DFT results

Compound  Case  Theory  Remark  Result
oxygen vacancy near the a-La2O3/a-HfO2 interface  0.4 Å into the amorphous HfO2 from interface 2, at a site bonded to 3 Hf + 1 La  HSE06  one site in one model; shallow levels aren't counted; a lower structure may be missing  q(E_F = E_VBM), a-La2O3 2 e; q at E_F = E_CBM of amorphous La2O3 -2 e
neutral loss of NH2 on electron ionization of gaseous Mn(NH2)(CO)3 (products: Mn(CO)3⁺ + NH2 + 2 e⁻)  -  ωB97M-V//ωB97X-D3(BJ)  not checked against measurements; unsure, as CCSD(T) disagrees  thermodynamic energy threshold E_thr at 0 K 9.52 eV